First-principles data

When RuTiLa₂O₆ (space group P4/mmm) is calculated with PBEsol, the formation enthalpy is -2.73 eV/atom. When GaCu₂Ag (space group P4/mmm) is calculated with MACE-MPA-0 (machine-learned potential) (remark: doubtful: it relaxed to a cell whose proportions differ from the given one's by over 8%), the formation enthalpy is -0.02 eV/atom. We ran LDA on NbScTe₄ (space group P6̄m2) and found that its formation enthalpy is -0.59 eV/atom. We ran PET-MAD-S 1.6 (machine-learned potential) on ZnPbSe₂ (space group P3m1) and found that its formation enthalpy is -0.61 eV/atom. When ScTi₂LaO₆ (space group Cm) is calculated with LDA (remark: doubtful: it includes the strain energy of another functional's geometry), the formation enthalpy is -3.39 eV/atom. We ran PBE on Cu₅Ni₄BaGe₄ (space group I4/mcm) and found that its formation enthalpy is -0.20 eV/atom. We ran PBE+rVV10L on WMoSe2Te2 (space group P-6m2) and found that its formation enthalpy is -0.34 eV/atom. When Nb₂Ta₂CN₃ (space group P3m1) is calculated with PBEsol (remark: doubtful: it includes the strain energy of another functional's geometry), the formation enthalpy is -1.18 eV/atom. When ZnCd₅S₅Se (space group P3m1) is calculated with PET-OMAD-S (machine-learned potential), the formation enthalpy is -0.63 eV/atom. We ran PBEsol on GaLiBa₂O₄ (space group P4/mmm) and found that its formation enthalpy is -2.22 eV/atom. We ran LDA on GaAlY₆N₈ (space group C2/m) and found that its formation enthalpy is -1.71 eV/atom. We ran MACE-MPA-0 (machine-learned potential) on TaAs (space group P6̄2m) and found that its formation enthalpy is 0.13 eV/atom. We ran PBEsol on Y₄P₂O₃ (space group P6̄m2) and found that its formation enthalpy is -2.50 eV/atom. Measurements on SiC (phase not stated) find a formation enthalpy of -65.3 kJ/mol, or -0.338 eV/atom (298 K, marked uncertain). When 2H-SiC (space group P6₃mc) is calculated with PBEsol, the formation enthalpy is -0.27 eV/atom. We ran PET-OMAD-S (machine-learned potential) on InAl3B2N6 (space group P3m1) (remark: doubtful: it includes the strain energy of another functional's geometry) and found that its formation enthalpy is -0.78 eV/atom. We ran PBE on BeHg2Cd2Te5 (space group R3m) and found that its formation enthalpy is -0.25 eV/atom. When ordered MoSe₁.₇₅Te₀.₂₅ (space group Cm) is calculated with PBEsol, the formation enthalpy is -0.56 eV/atom. When ZrSrSe₃ (space group P6₃/mmc) is calculated with r2SCAN, the formation enthalpy is -1.71 eV/atom. We ran WC on Zr₂LaNaO₆ (space group Pmma) (Pmma order with 33% unlike pairs) (remark: doubtful: it includes the strain energy of another functional's geometry) and found that its formation enthalpy is -3.37 eV/atom. When CrMo₂NbN₄ (space group P2/m) is calculated with AM05 (remark: doubtful: it includes the strain energy of another functional's geometry), the formation enthalpy is -0.85 eV/atom. We ran PET-OMat-S (machine-learned potential) on ordered Zr₀.₅Hf₀.₅S₂ (space group R3̄m) and found that its formation enthalpy is -1.27 eV/atom. When Co₈Sr₃C₆ (space group Fmmm) is calculated with PBE, the formation enthalpy is 0.17 eV/atom. We ran PBE on ordered In₀.₅Al₁.₅O₃ (space group Cm) and found that its formation enthalpy is -2.48 eV/atom. We ran PBE on ZnMgGe₂O₆ (space group R3) (remark: doubtful: it includes the strain energy of another functional's geometry) and found that its formation enthalpy is -1.80 eV/atom. When ordered SnS₁.₅Se₀.₅ (space group P2/m) is calculated with PBE+D3(BJ), the formation enthalpy is -0.50 eV/atom. When Al₄Ag₃LiO₈ (space group C2) is calculated with PBEsol, the formation enthalpy is -2.12 eV/atom. When CsNaCl2 (space group R-3m) is calculated with r2SCAN, the formation enthalpy is -2.11 eV/atom. When Cd6S5Se (space group P-4m2) is calculated with PBE+D3(BJ), the formation enthalpy is -0.71 eV/atom. When CSi₃O₈ (space group Cmmm) is calculated with r2SCAN (remark: doubtful: it includes the strain energy of another functional's geometry), the formation enthalpy is -1.93 eV/atom. We ran PBEsol on BiCuAu (space group P4/nmm) and found that its formation enthalpy is 0.06 eV/atom. Measurements on GeO2 (phase not stated) find a formation enthalpy of -580 kJ/mol (298 K). We ran PBE on GeO₂ (space group C222₁) and found that its formation enthalpy is -1.54 eV/atom. When CuLiH₂ (space group P4/mmm) is calculated with optB88-vdW (remark: doubtful: it includes the strain energy of another functional's geometry), the formation enthalpy is -0.12 eV/atom.